{"formula": "amorphous InGaZnO4 (cooled at 270 K/ps)", "case": "O atom (neighbours Zn at 1.87 Å (which has 4 O), Zn at 1.94 Å (4 O), In at 2.03 Å (5 O)), defect-free, quenched sample 3", "xc": "LAK ΔSCF on r2SCAN geometries", "remark": "not checked against measurements; a learned potential made the glass", "oxygen 1s core-level binding energy minus its mean value in the film without defects [eV]": -1.12}